Simulation summary

crystal  space group  method  remark  bulk over shear modulus  longitudinal sound speed [km/s]  transverse sound speed [km/s]  mean sound speed [km/s]  Debye temperature [K]  minimum lattice thermal conductivity [W/(m K)]
ErSi2  Cmcm  r2SCAN meta-GGA  metallic, and in good metals electrons carry most of the heat  1.54  5.16  3.04  3.37  373  0.86
YbCdGe  P-62m  r2SCAN meta-GGA  metallic, and in good metals electrons carry most of the heat  1.55  3.62  2.13  2.36  250  0.55
C6H6N2S  P21/c  r2SCAN+rVV10  -  2.93  3.53  1.71  1.92  263  0.82
Cl1 Pr1 Te1  P4/nmm  r2SCAN+rVV10  -  1.99  4.24  2.33  2.60  256  0.54
Mn1 O6 Ti1 W1  P-31c  r2SCAN+U  -  2.05  5.96  3.24  3.61  478  1.4
Be1 N4 Si2 Zn1  I-4  r2SCAN meta-GGA  -  1.49  10.1  6.01  6.66  943  2.8
B2 Ba1 Mg1 O5  P21/c  r2SCAN meta-GGA  -  2.45  5.37  2.76  3.09  398  1.1
Al1 Cr2 Se4  Fd-3m  r2SCAN meta-GGA  metallic, and in good metals electrons carry most of the heat  2.70  4.76  2.37  2.66  285  0.69
Mn5 O24 P6 Ti1  P1  r2SCAN+U  -  2.41  7.77  4.02  4.50  582  1.7
Cl1 In1 O3 Te1  P21/c  r2SCAN+rVV10  -  1.68  3.89  2.24  2.49  292  0.72
Al4 Cr1 Pt2  R-3m  r2SCAN meta-GGA  metallic, and in good metals electrons carry most of the heat  1.75  5.70  3.24  3.60  432  1.1
As1 Nd1 O1 Ru1  P4/nmm  r2SCAN meta-GGA  metallic, and in good metals electrons carry most of the heat  2.12  4.73  2.55  2.84  326  0.81
Al2 Ir3 Ti1  P4/mmm  r2SCAN meta-GGA  metallic, and in good metals electrons carry most of the heat  2.03  5.54  3.03  3.37  417  1.1
In1 Rh2 Sc3  P4/mmm  r2SCAN meta-GGA  metallic, and in good metals electrons carry most of the heat  2.18  5.01  2.67  2.98  335  0.82
Co2 Pd1 Ta2  P4/mbm  r2SCAN meta-GGA  metallic, and in good metals electrons carry most of the heat  2.05  5.17  2.81  3.14  386  1.0
N2 O6 Pt1  P21/c  r2SCAN+rVV10  -  2.24  3.36  1.78  1.98  259  0.74
Cr1 S4 Ti1 Zn1  Imma  r2SCAN meta-GGA  -  2.28  6.15  3.24  3.62  408  1.0
Ce2 O12 W3  C2/c  r2SCAN+U  -  2.07  4.00  2.17  2.42  293  0.77
Ca5 N2 S2  C2/m  r2SCAN meta-GGA  -  1.87  6.55  3.66  4.07  442  1.0
Cu1 Hf1 In1 Zr1  P4mm  r2SCAN meta-GGA  metallic, and in good metals electrons carry most of the heat  2.71  4.21  2.09  2.35  261  0.65
C1 Co2 P2 Sr2  C2/m  r2SCAN meta-GGA  metallic, and in good metals electrons carry most of the heat  1.54  5.39  3.18  3.53  405  0.97
Tl3Sr2US6  C2/m  r2SCAN+rVV10  -  1.89  3.40  1.89  2.11  207  0.44
Sc4 Y1 Zr1  Amm2  r2SCAN meta-GGA  metallic, and in good metals electrons carry most of the heat  1.70  5.15  2.96  3.29  331  0.71
C12H10Co2O11S2  C2/c  r2SCAN+rVV10  -  2.84  5.19  2.54  2.85  392  1.2